Within vdW-DF3-opt1, WTl2Br6 [Fm-3m] (biaxially strained by -2% in the (111) plane) is found to have a cell volume per atom of 28 Å^3/atom. InSbTe2 [C2/m] (P = 1 GPa) was studied in DFT (r2SCAN), where its cell volume per atom equals 36 Å^3/atom.